* V<sub>3</sub>Cr in Fm-3m: DFT-PBEsol mass per unit volume 6.855 g/cm³, average distance from each atom to its closest neighbor 2.526 Å, a-axis lattice constant 5.833 Å, average distance from V to its 8 nearest neighbors 2.526 Å, average distance from Cr to its 8 nearest neighbors 2.526 Å